DFT results

In8PAs3Sb4 [Pmm2], Si substituting for In (site 8 of 8), 1 in 16 by GAM (remark: doubtful: it includes the strain energy of another functional's geometry) => energy of substitution 0.9 eV
La10Ge3As3 [P-62m], Pb substituting for Ge, 1 in 6 by r2SCAN+rVV10+SOC => energy of substitution 0.3 eV
In5Ga3PAs7 [Pmm2, No. 25], point defect Al_Ga (next to 3 As and 1 P), 1/6 substitution by r2SCAN+SOC (remark: doubtful: it includes the strain energy of another functional's geometry) => energy of substitution -0.4 eV
Nb2AuC [P6_3/mmc, No. 194], point defect Ge_C, 1/8 substitution by PET-MAD-S 1.6 (machine-learned potential) => energy of substitution 3.6 eV
AlB2-type ytterbium diboride, point defect Ga_B, 1/36 substitution by MACE-MPA-0 (machine-learned potential) (remark: doubtful: it relaxed to a cell whose proportions differ from the given one's by over 8%) => energy of substitution 1.0 eV
arsenic selenide [C2/m, No. 12], point defect Mn_As (6-fold site), 1/12 substitution by HSE06 (remark: doubtful: it includes the strain energy of another functional's geometry) => energy of substitution -1.4 eV
Pt2Al3 [P-3m1, No. 164], point defect Bi_Pt, 1/12 substitution by HSE06 (remark: doubtful: it includes the strain energy of another functional's geometry) => energy of substitution 5.6 eV
tetradymite-type Sb2SeTe2 [R-3m], Ge substituting for Se, 1 in 7 by HSE06+D3(BJ) (remark: doubtful: it includes the strain energy of another functional's geometry) => energy of substitution 1.8 eV
Ir2Pt [P-3m1], Pd substituting for Pt, 1 in 9 by PET-OMat-S (machine-learned potential) => energy of substitution 0.0 eV
A15 Mo3Al, point defect Ru_Mo, 1/24 substitution by HSE06 => energy of substitution 0.0 eV
MgLa2Al7 [P-4m2], Cd substituting for Al (site 1 of 5), 1 in 28 by SOGGA => energy of substitution -0.1 eV
B20 cobalt monosilicide [P2_13, No. 198], point defect Cu_Si, 1/16 substitution by vdW-DF2 (remark: doubtful: it includes the strain energy of another functional's geometry) => energy of substitution 0.8 eV
HfTaSSe3 [P3m1, No. 156], point defect F_S, 1/4 substitution by HSE06+D3(BJ) (remark: doubtful: it includes the strain energy of another functional's geometry) => energy of substitution -1.2 eV
rock-salt strontium oxide, point defect Ca_Sr, 1/16 substitution by HSE06 (remark: doubtful: it includes the strain energy of another functional's geometry) => energy of substitution -0.3 eV
SrCu3Si2 [P6_3/mmc, No. 194], point defect Al_Si, 1/12 substitution by PBEsol => energy of substitution 0.1 eV
cobalt sulfarsenide [P2_13, No. 198], point defect Se_As, 1/8 substitution by LDA (remark: doubtful: it includes the strain energy of another functional's geometry) => energy of substitution 0.5 eV
Sc3Hf2Sb3 [P6_3/mcm, No. 193], point defect In_Sb, 1/12 substitution by mBEEF (remark: doubtful: it includes the strain energy of another functional's geometry) => energy of substitution 1.1 eV
Hf3Zr2C4N [R-3m], P substituting for N, 1 in 4 by PBEsol => energy of substitution 2.7 eV
paramelaconite (Cu4O3), point defect W_Cu (4-fold site), 1/16 substitution by r2SCAN+D3(BJ)-ATM (remark: doubtful: it includes the strain energy of another functional's geometry) => energy of substitution -0.1 eV
BaIrIn4 [Pmma, No. 51], point defect Al_In (next to 2 Ir), 1/16 substitution by r2SCAN => energy of substitution -0.5 eV
TiPd7 [C2/m, No. 12], point defect Au_Pd (next to 12 Pd), 1/28 substitution by r2SCAN+rVV10 => energy of substitution -0.2 eV
alpha-titanium(III) oxide, point defect Sn_Ti, 1/16 substitution by r2SCAN+SOC => energy of substitution 5.9 eV
In2Al2PAs3 [Amm2, No. 38], point defect Ge_As (site 1 of 2), 1/12 substitution by r2SCAN => energy of substitution 1.8 eV
Sr2ZrAlO6 [I4/mmm, No. 139], point defect S_O, 1/18 substitution by vdW-DF-cx (remark: doubtful: it includes the strain energy of another functional's geometry) => energy of substitution 3.7 eV